{"compound": "Co2GaSe4", "space_group": "Fd-3m", "method": "DFT (r2SCAN)", "shear elastic modulus [GPa]": 39.0, "E-modulus [GPa]": 102, "ν": 0.31, "density [g/cm³]": 6.30, "bulk modulus B [GPa]": 89.5, "A_U": 0.93}
{"compound": "CuRh2Mg4", "space_group": "R-3m", "method": "DFT (r2SCAN)", "real dielectric function ε_1(633 nm)": -11, "imaginary part of the dielectric function at 633 nm": 16}
{"compound": "CeAgCs2Cl6", "space_group": "Fm-3m", "method": "r2SCAN+U", "formation energy per atom [eV/atom]": -2.16}
{"compound": "C10H3Br2Cl2IN2", "space_group": "P1", "method": "r2SCAN+rVV10", "44 component of the elastic stiffness tensor in Voigt notation [GPa]": 5.4, "55 component of the elastic stiffness tensor in Voigt notation [GPa]": 5.3, "66 component of the elastic stiffness tensor in Voigt notation [GPa]": 5.5, "14 component of the elastic stiffness tensor in Voigt notation [GPa]": -0.2, "15 component of the elastic stiffness tensor in Voigt notation [GPa]": -0.3, "16 component of the elastic stiffness tensor in Voigt notation [GPa]": 1.9}
{"compound": "OsMnNa2O6", "space_group": "I4/m", "method": "r2SCAN+U", "formation energy per atom [eV/atom]": -1.65}
{"compound": "CaKRbH4", "space_group": "I4mm", "method": "DFT (r2SCAN)", "hole effective mass in the ab plane [m₀]": 3.2, "c-axis hole effective mass [m₀]": 2.7}
{"compound": "SnPtSe4", "space_group": "C2/m", "method": "r2SCAN+rVV10", "44 component of the elastic stiffness tensor in Voigt notation [GPa]": 48.0, "55 component of the elastic stiffness tensor in Voigt notation [GPa]": 16.7, "66 component of the elastic stiffness tensor in Voigt notation [GPa]": 13.5, "15 component of the elastic stiffness tensor in Voigt notation [GPa]": -2.2, "25 component of the elastic stiffness tensor in Voigt notation [GPa]": -3.2, "35 component of the elastic stiffness tensor in Voigt notation [GPa]": -16.0}
{"compound": "Zn3AcN3", "space_group": "P6_3/m", "method": "DFT (r2SCAN)", "main component V_zz of the EFG tensor at Zn [×10²¹ V/m²]": 17.8, "EFG asymmetry parameter η at the Zn site": 0.10, "Zn NQCC (absolute value) [MHz]": 52.6, "highest zero-field quadrupole resonance frequency of the Zn nuclei [MHz]": 15.8, "main component V_zz of the EFG tensor at Ac [×10²¹ V/m²]": -11.0, "EFG asymmetry parameter η at the Ac site": 0.00}
{"compound": "Au9Ag2Ca3", "space_group": "Immm", "method": "DFT (r2SCAN)", "imaginary part of the interband dielectric function at 0.5 eV": 80, "imaginary part of the interband dielectric function at 0.75 eV": 70, "imaginary part of the interband dielectric function at 1 eV": 38, "imaginary part of the interband dielectric function at 1.25 eV": 26, "imaginary part of the interband dielectric function at 1.5 eV": 21, "imaginary part of the interband dielectric function at 2 eV": 9.9}
{"compound": "PaInNiS3", "space_group": "Cmcm", "method": "r2SCAN+SOC", "band gap E_g including spin-orbit coupling (r2SCAN) [eV]": 0.41}
{"compound": "NiCo7", "space_group": "Fm-3m", "method": "DFT (r2SCAN)", "Co 3d contribution to N(E_F) in states per eV per Co atom": 0.70, "Ni 3d contribution to N(E_F) in states per eV per Ni atom": 0.56}
{"compound": "Cd2AuPuO6", "space_group": "C2/m", "method": "DFT (r2SCAN)", "V/N [Å3/atom]": 14.8}
{"compound": "AgCaSr4", "space_group": "P4/mmm", "method": "DFT (r2SCAN)", "Bader partial charge averaged over Sr sites [e]": 0.68, "Bader partial charge averaged over Ca sites [e]": -0.92, "Bader partial charge averaged over Ag sites [e]": -1.79}
{"compound": "Y5In2Ge2", "space_group": "Cmce", "method": "DFT (r2SCAN)", "formation energy per atom [eV/atom]": -0.75}
{"compound": "BiSbI6", "space_group": "C2", "method": "r2SCAN+SOC", "spin-splitting energy ΔE (VB) [meV]": 15, "VB spin-splitting coefficient α [eV Å]": 0.23, "spin splitting of the conduction band [meV]": 20, "spin-splitting parameter α of the conduction band [eV Å]": 0.16}
{"compound": "La5PTe4", "space_group": "I4/mmm", "method": "r2SCAN+rVV10", "absorption cross section per particle volume (C_abs/V) for a small sphere immersed in water, 400 to 700 nm [μm²/μm³]": 12, "absorption cross section per particle volume (C_abs/V) for a small sphere immersed in water, 700 to 1350 nm [μm²/μm³]": 23}